Simulation summary

r2SCAN+rVV10 gives a Xe(111)/Y₃TaO₇(110) junction a separation work of 0.232 J/m², a smallest cross-interface atomic separation of 3.39 Å and an interfacial dipole shift of -0.417 eV. r2SCAN+rVV10 predicts that a Li₂O(111)/KGa₃(110) junction has a separation work of 0.413 J/m², a smallest cross-interface atomic separation of 2.03 Å and an interfacial dipole shift of -1.21 eV. r2SCAN+rVV10 gives I4/mcm Ta5Ge3(211) on R-3m Th3N4(0001) (remark: this method failed a lab check: work of separation) a separation work of 2.40 J/m². r2SCAN+rVV10 predicts that a LaN(100)/GaAs(100) junction has a separation work of 1.48 J/m² and a smallest cross-interface atomic separation of 1.99 Å. r2SCAN+rVV10 gives a KAlF₄(001)/rhombohedral Al₂O₃(01-12) junction a separation work of 0.436 J/m², a smallest cross-interface atomic separation of 2.44 Å and an interfacial dipole shift of -2.29 eV. r2SCAN+rVV10 predicts that a B(10-11)/CaMg₂As₂(0001) junction has a separation work of 1.83 J/m², a smallest cross-interface atomic separation of 2.17 Å and an interfacial dipole shift of 1.75 eV. r2SCAN+rVV10 gives Im-3m Li(111) on P6/mmm YGa2(11-20), fit 4 a separation work of 1.82 J/m², a smallest cross-interface atomic separation of 2.55 Å and a contact potential across the interface of -1.40 eV. r2SCAN+rVV10 gives an Yb(110)/GdScO₃(100) junction (remark: this method failed a lab check: work of separation) a separation work of 1.47 J/m². r2SCAN+rVV10 gives Sb(0001)/Mo₂C(110) an ideal work of separation (W_sep) of 2.15 J/m², a wetting angle θ of 0 ° and an equilibrium interfacial distance d0 of 1.69 Å. r2SCAN+rVV10 predicts that Fm-3m Al(100) on C2/c MgGeO3(110) (remark: this method failed a lab check: work of separation) has a separation work of 0.795 J/m². r2SCAN+rVV10 gives C2/m TaSb2(20-1) on R-3m CaGa2As2(10-14) (remark: this method failed a lab check: work of separation) a separation work of 0.754 J/m². r2SCAN+rVV10 predicts that I41/amd WB(001) on C2/m TaAs2(20-1) has a separation work of 2.33 J/m², a smallest cross-interface atomic separation of 2.07 Å and a contact potential across the interface of -0.473 eV. r2SCAN+rVV10 predicts that a SrY₂O₄(100)/MoSe₂(0001) junction has a separation work of 0.401 J/m², a smallest cross-interface atomic separation of 3.25 Å and an interfacial dipole shift of -0.414 eV. r2SCAN+rVV10 gives a TaSe₃(001)/Ag(110) junction a separation work of 1.08 J/m², a smallest cross-interface atomic separation of 2.57 Å and a contact potential across the interface of 1.47 eV. r2SCAN+rVV10 predicts that an InGaP₂(100) [zincblende (110)]/monoclinic Ga₂O₃(100) junction has a separation work of 0.568 J/m², a smallest cross-interface atomic separation of 2.29 Å and an interfacial dipole shift of -0.0989 eV. r2SCAN+rVV10 predicts that a Mo₂N(001)/NbFeSb(100) junction (remark: this method failed a lab check: work of separation) has a separation work of 3.15 J/m². r2SCAN+rVV10 gives a Sb₂Te₂Se(0001)/InP(111)A junction, lattice match 2 a separation work of 0.405 J/m², a smallest cross-interface atomic separation of 3.20 Å and an interfacial dipole shift of -0.356 eV. r2SCAN+rVV10 predicts that a ZnSe₂(110)/As₂Se₃(010) junction has a separation work of 0.345 J/m², a smallest cross-interface atomic separation of 3.09 Å and an interfacial dipole shift of 0.295 eV. r2SCAN+rVV10 gives an AlSb(110)/cubic CdSe(110) junction a separation work of 1.29 J/m², a smallest cross-interface atomic separation of 2.44 Å and an interfacial dipole shift of 0.000384 eV. r2SCAN+rVV10 gives a Bi₂MoO₆(120)/CuInS₂(103) junction a separation work of 0.907 J/m², a smallest cross-interface atomic separation of 2.10 Å and an interfacial dipole shift of -0.955 eV. r2SCAN+rVV10 predicts that a LaOF(100)/VFeSb(110) junction, lattice match 3 has a separation work of 1.12 J/m², a smallest cross-interface atomic separation of 1.83 Å and an interfacial dipole shift of -2.67 eV. r2SCAN+rVV10 gives a LaOBr(001)/AlP(110) junction a separation work of 0.176 J/m², a smallest cross-interface atomic separation of 3.43 Å and an interfacial dipole shift of -0.128 eV. r2SCAN+rVV10 gives a KF(100)/Sc₂Si₂O₇(110) junction a separation work of 0.696 J/m², a smallest cross-interface atomic separation of 2.07 Å and an interfacial dipole shift of -2.93 eV. r2SCAN+rVV10 predicts that P-3m1 PtTe2(0001) on Pm-3m Cu3Au(111) has a separation work of 1.27 J/m², a smallest cross-interface atomic separation of 2.59 Å and a contact potential across the interface of -0.535 eV. r2SCAN+rVV10 gives a Ta(110)/TiO₂(100) [P4₂/mnm] junction (remark: this method failed a lab check: work of separation) a separation work of 2.52 J/m². r2SCAN+rVV10 predicts that W(110)/KCl(001) (remark: this method failed a lab check: a work of adhesion's change between two substrates) has an ideal work of separation (W_sep) of 0.430 J/m², a work of adhesion Wad (at most 2γ_metal) of 0.432 J/m² and a wetting angle θ of 153 °. r2SCAN+rVV10 gives a WSe₂(0001)/BaI₂(001) junction a separation work of 0.230 J/m², a smallest cross-interface atomic separation of 3.48 Å and an interfacial dipole shift of -0.170 eV. r2SCAN+rVV10 gives R-3m CuAlO2(01-12) on Pm-3m BaSnO3(100) a separation work of 1.99 J/m², a smallest cross-interface atomic separation of 1.94 Å and an interfacial dipole shift of 0.934 eV. r2SCAN+rVV10 predicts that a FeNi₃(100)/Ba₃SiO₅(001) junction (remark: this method failed a lab check: work of separation) has a separation work of 1.26 J/m². r2SCAN+rVV10 predicts that a Cu₂O(110)/CsBr(110) junction, lattice match 2 has a separation work of 0.868 J/m², a smallest cross-interface atomic separation of 2.28 Å and an interfacial dipole shift of 1.24 eV. r2SCAN+rVV10 gives a Hf₅Te₄(100)/Te(10-10) junction, lattice match 2 (remark: this method failed a lab check: work of separation) a separation work of 1.08 J/m². r2SCAN+rVV10 gives a LaBi(100)/Ru(0001) junction a separation work of 2.39 J/m², a smallest cross-interface atomic separation of 2.78 Å and a contact potential across the interface of -1.39 eV.